Simulation summary

post-perovskite NaIrO3 was studied in r2SCAN+rVV10 (remark: the magnetic order is undecided), where its total magnetic moment per atom equals 0.0 μB per atom.
Within r2SCAN+rVV10, BaAl4 (No. 139) is found to have a total magnetic moment per atom of 0.0 μB per atom.
YMnV2O6 (Pmc21) was studied in r2SCAN meta-GGA (remark: the magnetic order is undecided), where its total magnetic moment per atom equals 0.0 μB per atom.
Nb4NiSi (No. 124) was studied in r2SCAN meta-GGA, where its total magnetic moment per atom equals 0.0 μB per atom.
Within r2SCAN meta-GGA, MnPdGa (No. 194) is found to have a total magnetic moment per atom of 1.4 μB per atom.
CsAlMo2O8 (No. 164) was studied in GGA-PBE, where its total magnetic moment per atom equals 0.0 μB per atom.
Cs3N2Br9 (Imm2) was studied in r2SCAN meta-GGA, where its total magnetic moment per atom equals 0.0 μB per atom.
KGaS2 (No. 122) was studied in r2SCAN+rVV10, where its total magnetic moment per atom equals 0.0 μB per atom.
CePtCu4 (No. 216) was studied in r2SCAN meta-GGA, where its total magnetic moment per atom equals 0.0 μB per atom.
RhB (Fm-3m) was studied in r2SCAN meta-GGA, where its total magnetic moment per atom equals 0.0 μB per atom.
Fe2Al (No. 164) was studied in r2SCAN meta-GGA, where its total magnetic moment per atom equals 1.6 μB per atom.
Within r2SCAN+rVV10, CaPbTeO6 (No. 102) is found to have a total magnetic moment per atom of 0.0 μB per atom.
Tl2TiCl5 (No. 65) was studied in r2SCAN meta-GGA, where its total magnetic moment per atom equals 0.1 μB per atom.
Within r2SCAN meta-GGA, HfCuGe (No. 139) is found to have a total magnetic moment per atom of 0.0 μB per atom.
PbBiSbTe4 (No. 160) was studied in r2SCAN meta-GGA, where its total magnetic moment per atom equals 0.0 μB per atom.
Within r2SCANh, V2O3 (Ibca) is found to have a total magnetic moment per atom of 0.4 μB per atom.
CaBr2 (No. 164) was studied in GGA-PBE, where its total magnetic moment per atom equals 0.0 μB per atom.
SnIrBr (P213) was studied in vdW-DF3-opt2, where its total magnetic moment per atom equals 0.0 μB per atom.
K2MnI4 (No. 11) was studied in r2SCAN+U+rVV10, where its total magnetic moment per atom equals 0.0 μB per atom.
Within r2SCAN meta-GGA, TlAu(NO2)2 (No. 2) is found to have a total magnetic moment per atom of 0.0 μB per atom.
EuBO3 (No. 19) was studied in r2SCAN meta-GGA, where its total magnetic moment per atom equals 1.2 μB per atom.
PbBi2O6 (P-31m) was studied in r2SCAN meta-GGA, where its total magnetic moment per atom equals 0.0 μB per atom.
Mn3Cr2Se6 (No. 164) was studied in r2SCAN+rVV10 (remark: the magnetic order is undecided), where its total magnetic moment per atom equals 1.0 μB per atom.
Within r2SCAN+U+rVV10, Rb3Ni2MnCl9 (No. 123) is found to have a total magnetic moment per atom of 0.0 μB per atom.